Calculated properties

MACE-MPA-0 (machine-learned potential) run on HfZrNbN3 (space group P-6m2), Sn replacing Hf, 1 in 8 finished: energy of substitution = 6.41 eV
DFT (r2SCAN) run on Zr2SbP (space group P63/mmc), Hf substituting for Zr, 1 in 16 finished: energy of substitution = 0.38 eV
SCAN+rVV10 run on HfWSi (space group Pnma), Sb replacing Si, 1 in 8 (remark: doubtful: it includes the strain energy of another functional's geometry) finished: energy of substitution = 2.05 eV
PET-OMat-S (machine-learned potential) run on L12 AuCu3, Zn replacing Cu, 1 in 24 finished: energy of substitution = -0.31 eV
DFT-PBEsol run on Ca4MgAg5 (space group P4/mmm), Sc replacing Ca (8-fold site), 1 in 16 finished: energy of substitution = 0.08 eV
hybrid DFT (HSE06) run on BaSb3 (space group C2/m), Si replacing Sb (3-fold site), 1 in 24 finished: energy of substitution = 0.75 eV
r2SCAN+D3(BJ) run on Bi2Sb4Te9 (space group P3m1), Sn substituting for Sb (site 2 of 4), 1 in 12 finished: energy of substitution = -0.11 eV
MS1 run on 4H-SiC (space group P63mc), As substituting for C (site 2 of 2), 1 in 36 (remark: doubtful: it includes the strain energy of another functional's geometry) finished: energy of substitution = 4.49 eV
r2SCAN+D3(BJ) run on Ga8PAs6Sb (space group Pm), Se replacing As (site 6 of 6), 1 in 12 (remark: doubtful) finished: energy of substitution = 0.46 eV
hybrid DFT (HSE06) run on HfNiCuIn (space group F-43m), Ti substituting for Hf, 1 in 8 (remark: doubtful: it includes the strain energy of another functional's geometry) finished: energy of substitution = 0.39 eV
SevenNet-l3i5 (machine-learned potential) run on AlB4P3As2 (space group R3m), O replacing P (site 1 of 3), 1 in 12 finished: energy of substitution = 0.04 eV
DFT (r2SCAN) run on La3BiO6 (space group R-3), P substituting for O (site 2 of 2), 1 in 24 finished: energy of substitution = 4.94 eV
hybrid DFT (HSE06) run on Sc6P2S3O (space group P-1), Se replacing P, 1 in 6 finished: energy of substitution = 0.25 eV
r2SCAN+SOC run on In4N3P (space group P3m1), Cd replacing In (site 2 of 4), 1 in 16 (remark: doubtful: it includes the strain energy of another functional's geometry) finished: energy of substitution = 0.92 eV
DFT-PBEsol run on Sc2Co3Si (space group P63/mmc), Ge substituting for Si, 1 in 6 finished: energy of substitution = 0.58 eV
hybrid DFT (HSE06) run on Y2ScAlO6 (space group P21/c), La substituting for Y, 1 in 8 finished: energy of substitution = 0.52 eV